Simulation summary

Within r2SCAN+D3(BJ), PbMn2I6 [C2/m, #12] is found to have an effective mass of electrons of 1.35 m0. Na2SnGeF4Br2 [Pm] was studied in rSCAN, where its effective mass of electrons equals 0.79 m0. Within HISS+SOC, Ba2AuP [R3m, #160] is found to have an effective mass of electrons of 0.42 m0. Ga4AlSb5 [I-4] was studied in r2SCAN, where its effective mass of electrons equals 0.04 m0. Mg2CdHgSe4 [I-4, #82] was studied in WC, where its effective mass of electrons equals 0.12 m0. Within PBEsol, KTlSe3 [Cmc21] (remark: doubtful: the gap is so narrow that the bands may be inverted) is found to have an effective mass of electrons of 0.19 m0. Mn2SnF6 [P-31m, #162] was studied in PBEsol, where its effective mass of electrons equals 0.62 m0. Within HISS, Cd5S3Te2 [Imm2] is found to have an effective mass of electrons of 0.15 m0. Within HSE06, Cs2Y2S3Te [P3m1, #156] is found to have an effective mass of electrons of 0.48 m0. A freestanding sheet of ordered W0.5Mo0.5S2 [Pc, #7] (thickness of 2 layers) was studied in LDA (remark: doubtful), where its effective mass of electrons equals 0.46 m0. Within HSE06+D3, a freestanding sheet of ordered Zr0.5Ti0.5S2 [P2/m, #10] (number of layers: 1) is found to have an effective mass of electrons of 0.45 m0. Within HISS, TiMnPtAl [F-43m] is found to have an effective mass of electrons of 1.05 m0.